DFT results

compound; space group; case; theory; density of states within about 0.2 eV of the Fermi energy [states/eV per atom]; average v_F [10⁵ m/s]; E_strain [meV per atom]; mean biaxial stress (tension positive) [GPa]
NiCuAl2; P2/m; under biaxial strain of +1% in the (001) plane, other dimensions fixed; PBEsol; 0.368; 6.647; 2.605; 3.299